Simulation summary

low-density amorphous structure of InGaZnO4 at 5.53 grams per cubic centimetre, O atom (bonded to 1 In, 1 Ga and 1 Zn at 1.82 to 2.05 Å), defect-free, quenched sample 2 by HSE06 on r2SCAN geometries (remark: such values missed their lab check; a learned potential made the glass) -> oxygen-17 quadrupolar coupling C_Q 4.86 MHz
gaseous Co2(CO)8, name: dicobalt octacarbonyl by r2SCAN-D4//ωB97X-D3(BJ) (remark: the double hybrid and the other functionals disagree) -> vertical ionization potential 8.19 eV